First-principles data

* H-covered Si(111), reaction Si3H8(g) + H* → Si2H5* + SiH4(g) (exchange with a surface group; the molecule's Si atom gives one of its own H atoms to the leaving group, and takes the surface's) at a surface Si atom, 1.15 nm² cell: r2SCAN+rVV10 (remark: the saddle covers only part of the step) change in the cell's outward dipole (at the transition state, from the surface before the step) -0.02 e Å
* OH-terminated α-quartz SiO2(0001) (geminal silanols, 9.7 OH/nm²), etch step (*O)2SiF2 + H2(g) → (*O)SiHF2 + *OH (H2 breaking the Si-O back bond), in-plane cell area of 1.44 nm²: r2SCAN+rVV10 change in the cell's outward dipole (with the products adsorbed, from the surface before the step) 0.08 e Å